DFT results

surface reaction MoOF4_ads → MoF4_ads + O_ads on single-crystal Mo(110) | harmonic transition-state theory on rev-vdW-DF2 (remark: this method missed its lab check on barriers; the barrier may be too low, as DFT didn't follow the whole path; it probably has a faster way to split) | log10 of the forward rate coefficient in s⁻¹ at 200 °C: 11.3 | log10 of the forward rate coefficient in s⁻¹ at 300 °C: 11.6 | log10 of the forward rate coefficient in s⁻¹ at 400 °C: 11.8 | log10 kb (s⁻¹ per site, unit coverages) at 300 °C: 3.1 | log10 of the reactive sticking coefficient at 300 °C: 0.0
cyclo[CH(CH2CH3)CH2CH2CH2CH2]* → cyclo[C(CH2CH3)CH2CH2CH2CH2]* + H* on Ru(10-11) | harmonic transition-state theory on RPBE//rev-vdW-DF2 (remark: the reactant is unbound in this method, so this means little) | log10 of the forward rate coefficient in s⁻¹ at 200 °C: 2.8 | log10 of the forward rate coefficient in s⁻¹ at 300 °C: 4.4 | log10 of the forward rate coefficient in s⁻¹ at 400 °C: 5.5
the reaction Al(CH3)3Cl* + Rh(PF3)2* → Rh(CH3)(PF3)2* + Al(CH3)2Cl* on Rh(211) | harmonic transition-state theory on RPBE//rev-vdW-DF2 (remark: a pose with a barely broken bond is lower; only an estimate, as no saddle converged) | log₁₀(k1/s⁻¹), forward step, per site with θ = 1 for each adsorbed reactant, T = 200 °C: -5.0 | log₁₀(k1/s⁻¹), forward step, per site with θ = 1 for each adsorbed reactant, T = 300 °C: -2.2 | log₁₀(k1/s⁻¹), forward step, per site with θ = 1 for each adsorbed reactant, T = 400 °C: -0.1
reaction Ir(acac)3* → Ir(CH3C(O)CC(CH3)O)(acac)2* + H* on Ir(111) precovered with 7.4 Si per nm², 1.61 nm² cell, acac: acetylacetonate | harmonic transition-state theory on optB88-vdW//rev-vdW-DF2 (remark: the same calculation in rev-vdW-DF2 missed its lab check on clean surfaces' barriers; may be too fast, as any rise to the separated fragments isn't counted) | log10 of the forward rate coefficient in s⁻¹ at 200 °C: 5.5 | log10 of the forward rate coefficient in s⁻¹ at 300 °C: 6.9 | log10 of the forward rate coefficient in s⁻¹ at 400 °C: 7.9 | log10 of the reactive sticking coefficient at 300 °C: 0.0